Simulation summary

indium zinc oxide (amorphous, 1 In per 2 Zn), In atom (with a share of the trapped electrons; neighbours O at 2.14, 2.22, 2.24 and 2.46 Å; nearest metal Zn at 2.69 Å; 2.37 Å from the defect) at an O vacancy (charge 0; the missing O was bonded to 1 In and 3 Zn; nearest metals Zn at 1.7 Å, In at 2.4 Å, Zn at 2.4 Å, Zn at 2.7 Å and Zn at 3.0 Å) / LAK ΔSCF on r2SCAN geometries (remark: not checked against measurements; a learned potential made the glass) / In 3d BE shift vs. mean In BE of the defect-free film: 0.04 eV
Ti substituting for Al at the NiAl(110)/Si-terminated 3C-SiC(111) coincidence interface, one solute atom per 1.16 nm², matched at 10:14 surface cells, rotated by 10.9°, SiC strained by 1.4% and -0.6% / r2SCAN meta-GGA (remark: this method missed its lab check; an idealized interface, with no sites tried inside the SiC; includes a transfer of charge that parted faces wouldn't have) / Rice-Wang change in cleavage work per impurity atom (negative when embrittling), impurity left on the SiC side of the cleaved interface: 2.37 eV / ΔW_sep/A, solute on the SiC fracture surface: 0.33 J/m²
Si0.5Ge0.5(100)-(2×1):H (one H per dimer atom), etch step (*Ge)(*Si)(*SiH)GeF + HF(g) + H2O(g) → (*Ge)(*SiH)GeF2 + *SiH + H2O(g) (HF breaking the Ge-Si back bond, with H2O as the proton's relay), at the Ge that starts bonded to F at 1.77, Si at 2.40, Si at 2.47 and Ge at 2.44 Å, whose 2.40 Å bond breaks, 1.22 nm² cell / r2SCAN+rVV10 (remark: its k-points omit Γ, so the gap may be too wide; one random arrangement of the alloy) / slab LUMO energy vs. vacuum after reaction, with any gas-phase product removed: -3.88 eV
tetragonal (P42/nmc) Hf0.5Zr0.5O2 with Mg on 3.12% of the cation sites and W on 3.12% of the cation sites, stress-free, one quasi-random Hf15Zr15MgWO64 cell / r2SCAN+rVV10 / mean bond length around W: 1.835 angstrom / mean bond length around O: 2.122 angstrom
aqueous cleavage of the Si-O bond of Si(OH)2-O in the ring Si(OH)2O(SiH2O)3 (a cluster model of SiO2) by HO2⁻ (keeping its O-O bond), 3 further explicit waters, etchant at 1 mol/L, associative path / ωB97M-V/C-PCM//B3LYP-D4 (remark: this method missed its lab check) / largest free energy barrier at 25 °C measured from the reactants or any preceding minimum: 56.8 kJ/mol / decadic logarithm of the Eyring–Polanyi rate per bond in s⁻¹ at 25 °C with etchant at 1 mol dm⁻³: 2.8
MgO(111) (hydroxylated, bridging OH: 13.1 nm⁻²), Cl atom (bonded to Mo; one of 2 alike) of intact adsorbed MoO2Cl2, coverage 1.09 per nm² / r2SCAN on r2SCAN+rVV10 geometries (remark: a bond of the surface opens) / ground-state QTAIM charge of Cl: -0.50 e / difference between the highest and lowest initial-state Cl 2p3/2 shifts of like atoms: 0.19 eV
AlN, Au_Al center, charge -2, atom: N with 3 Al at 1.81 Å and 1 Au at 2.29 Å, 2.3 Å from the defect / r2SCAN meta-GGA / N Bader charge q (ground state): -2.18 e / defect-induced change in the Bader charge on nitrogen: 0.22 e
iPrOH adsorbed on bare bixbyite In2O3(111), coverage 0.56 per nm², intact / r2SCAN+rVV10 / adsorbate binding energy Eb (more negative = stronger binding): -1.33 eV